According to GGA-PBEsol, the tetragonal CdZn$_{2}$SeTe$_{2}$ (100) surface [I$\bar{4}$m2, #119] (6.4 Å thin film) has an ionization potential of 5.17 eV.
According to GGA-PBEsol, a fluorine dopant on an oxygen site ($\mathrm{F_{O}}$) (site 1 of 2) in tetragonal Ir$_{2}$CuO$_{6}$ [P4$_{2}$/mnm, #136] (on 1 of 24 sublattice sites) has a density of states within about 0.4 eV of the Fermi level of 0.678 states/eV per atom.
According to HSE06+D3, a 2D sheet of monoclinic Hf$_{4}$SnS$_{10}$ [C2/m, #12] (2-layer slab) has a mean distance to the nearest neighbour of 2.522 Å, a height between the outermost atoms of 9.128 Å and a mean spacing of the layers of 6.065 Å.
At the HSE level, the neutral yttrium vacancy ($\mathrm{V_{Y}}$) (13-fold site) in trigonal Y$_{9}$Al$_{3}$N$_{2}$ [P$\bar{3}$m1, #164] (28-atom supercell, elemental reference states) (remark: doubtful: it includes the strain energy of another functional's geometry) shows a defect formation energy of 1.55 eV.
According to r²SCAN, the (010) surface of Ca2Pt2GaSn3 [Cm] (8.7 Å film) has a work function of 3.94 eV.
According to r2SCAN+rVV10+SOC, a 2D sheet of HfTaS₂Se₂ [C2/m, #12] (thickness of 4 layers) has a work function of 5.09 eV.
According to HSE, the neutral titanium vacancy ($\mathrm{V_{Ti}}$) (next to 1 Pd, 4 Rh and 9 Ti) in tetragonal Ti$_{4}$RhPd [P4/mmm, #123] (54-atom supercell, elemental reference states) (remark: doubtful: it includes the strain energy of another functional's geometry) has a defect formation energy of 3.95 eV.
At the r²SCAN level, the neutral scandium vacancy ($\mathrm{V_{Sc}}$) (site 2 of 2) in monoclinic Sc$_{3}$In$_{3}$Ga$_{2}$N$_{8}$ [P2/m, #10] (periodic cell with 32 atoms) (remark: doubtful: the moment doesn't fit the electron count, so bands are partly filled on this k-mesh) shows a net spin moment of the cell of 2.827 μB and a largest spin moment on one atom of 0.258 μB.
According to HSE, the trigonal Rb$_{2}$LiCrBr$_{6}$ (10$\bar{1}$0) surface [P$\bar{3}$m1, #164] (12.6 Å thin film) has a mean distance to the nearest neighbour of 2.730 Å, a distance between the film's outermost nuclei of 10.57 Å and a shortest distance between two atoms of 2.511 Å.
According to GGA-PBEsol, the neutral bromine vacancy ($\mathrm{V_{Br}}$) in a sheet of YHBrI (periodic cell with 36 atoms) has a net spin moment of the cell of 1 μB.
According to r2SCAN+rVV10, Ti₂ZrMoSeS₇ [Cm, #8] has a density of states within about 0.4 eV of the Fermi level of 0.296 states/eV per atom, a spin polarisation near the Fermi level of 70.51 %, a largest spin moment on one atom of 1.345 μB and an energy of mixing from Ti2ZrMoSe8 and Ti2ZrMoS8 in the C2/m structure of -1.068 meV/atom.
According to rVV10, Ta substituting for W in Nb5WC3 [P3m1] (1 in 4) has a density of states within about 0.4 eV of the Fermi level of 0.445 states/eV per atom.
According to r²SCAN, the neutral germanium vacancy ($\mathrm{V_{Ge}}$) (site 3 of 7) in orthorhombic SnGe$_{11}$ [Pmm2, #25] (periodic cell with 24 atoms) has a mean outward shift of the defect site's first shell of neighbours of -0.557 Å and a largest shift of a host atom of 2.228 Å.
According to r2SCAN+rVV10, the tetragonal Mg$_{4}$RhNi (100) surface [I422, #97] (6.2 Å thin film) (remark: doubtful) has a density of states within about 0.2 eV of the Fermi level of 0.491 states/eV per atom.
At the HSEsol level, BaAs2P [C2/m] shows a theoretical band gap of 0.91 eV.
At the HSE06+D3(BJ) level, a 2D sheet of monoclinic TiMo$_{4}$S$_{8}$Se$_{2}$ [Cm, #8] (1 layer thick) shows a theoretical smallest direct gap of 0.207 eV.
According to MS-PBEl, the (010) surface of B5PAs2Sb2 [Imm2] (6.9 Å film) has a theoretical smallest direct gap of 0.780 eV.
At the GGA-PBEsol level, an antimony dopant on a tellurium site ($\mathrm{Sb_{Te}}$) (3-fold site) in monoclinic indium sesquitelluride (In$_{2}$Te$_{3}$) [Cm, #8] (on 1 of 21 sublattice sites) shows a lattice constant a of 7.512 Å, a lattice constant b of 13.09 Å, a lattice constant c of 4.317 Å, a mean distance from the doped site to its 3 nearest neighbours of 2.804 Å and a change in volume per atom of -0.710 %.
According to M05-2X, rhombohedral In$_{4}$GaAl$_{3}$Sb$_{8}$ [R3m, #160] has a theoretical widest gap near the Fermi level of 2.807 eV and a theoretical gap between filled and empty levels of 2.807 eV.
According to r²SCAN, a lithium dopant on a gallium site ($\mathrm{Li_{Ga}}$) in hexagonal Mo$_{2}$Ga$_{2}$C [P6$_{3}$/mmc, #194] (on 1 of 16 sublattice sites) has a density of states within about 0.4 eV of the Fermi level of 0.446 states/eV per atom.
At the HSE level, a neutral O vacancy in BaRuPtO6 [P312] (27-atom cell) shows a density of states within about 0.4 eV of the Fermi level of 0.038 states/eV per atom, a spin polarisation near the Fermi level of 70.23 %, a net spin moment of the cell of 6 μB and a largest spin moment on one atom of 1.679 μB.
According to HSEsol, the cubic Cs$_{2}$ThCl$_{6}$ (111) surface [Fm$\bar{3}$m, #225] (12.3 Å thin film) has a theoretical band gap of 6.57 eV.
At the r²SCAN level, orthorhombic Sc$_{6}$Zn$_{5}$Sn [Cmmm, #65] shows a lattice constant a of 4.764 Å, a lattice constant b of 14.33 Å, a lattice constant c of 6.731 Å, a density of 5.172 g/cm³, a mean distance to the nearest neighbour of 2.849 Å and a shortest distance between two atoms of 2.824 Å.
According to PBEsol+D3(BJ), a 2D sheet of 3R-Lu$_{2}$CCl$_{2}$ (1 layer thick) has an ionization potential of 5.73 eV.